DFT results

PBEsol run on TaMoS2Se2, sheet finished: electronic density of states near the Fermi level (within about 0.2 eV) = 0.560 states/eV per atom
HSE06 run on NiPtBa2Se6 (Fm-3m, #225) finished: electronic density of states near the Fermi level (within about 0.2 eV) = 0.459 states/eV per atom
PBEsol run on Pd2CoTi2Si4 (P-3m1, #164), fixed Ti2CoNi2Si4 cell finished: electronic density of states near the Fermi level (within about 0.2 eV) = 0.535 states/eV per atom, G_VRH = 31.34 GPa, E_Hill = 90.26 GPa, elastic modulus C11 = 344.2 GPa, elastic modulus C12 = 221.8 GPa, elastic modulus C13 = 201.8 GPa
HSE06 run on Pd2Ti (I4/mmm, #139), +1.5% uniaxial deformation along [100] finished: electronic density of states near the Fermi level (within about 0.2 eV) = 0.403 states/eV per atom, mean Fermi velocity ⟨v_F⟩ = 4.946 10⁵ m/s
EV93 run on Rh2FeGe (Fm-3m, #225), fixed FeCo2Ge cell finished: electronic density of states near the Fermi level (within about 0.2 eV) = 1.090 states/eV per atom, mean Fermi velocity ⟨v_F⟩ = 2.192 10⁵ m/s, degree of spin polarisation around E_F = -80.87 %, max. atomic spin moment m_s = 2.822 μB
rMS-RPBEl run on WRu2Ni (P4/mmm) finished: electronic density of states near the Fermi level (within about 0.2 eV) = 0.510 states/eV per atom, mean Fermi velocity ⟨v_F⟩ = 5.004 10⁵ m/s
LDA run on CdI2-type ZrTe2 finished: electronic density of states near the Fermi level (within about 0.2 eV) = 0.331 states/eV per atom, mean Fermi velocity ⟨v_F⟩ = 4.374 10⁵ m/s
r2SCAN+SOC run on Fe6GaCd (P4/mmm) finished: electronic density of states near the Fermi level (within about 0.2 eV) = 0.629 states/eV per atom, max. atomic spin moment m_s = 2.763 μB, largest absolute orbital contribution to an atom's magnetic moment = 0.052 μB
LDA run on Al4Ni3Pt (Im-3m, #229) finished: electronic density of states near the Fermi level (within about 0.2 eV) = 0.381 states/eV per atom
MS-PBEl run on OsNiF6 (R-3) finished: electronic density of states near the Fermi level (within about 0.2 eV) = 0.625 states/eV per atom, degree of spin polarisation around E_F = -100 %, max. atomic spin moment m_s = 1.730 μB
LDA run on AgSr5 (P4/mmm, #123) finished: electronic density of states near the Fermi level (within about 0.2 eV) = 0.760 states/eV per atom
mBEEF run on MnWTi (I4mm, #107), biaxially strained by +2% in the (110) plane (remark: doubtful: the differences between the cells may be largely numerical noise or rounding) finished: electronic density of states near the Fermi level (within about 0.2 eV) = 0.416 states/eV per atom, mean Fermi velocity ⟨v_F⟩ = 5.345 10⁵ m/s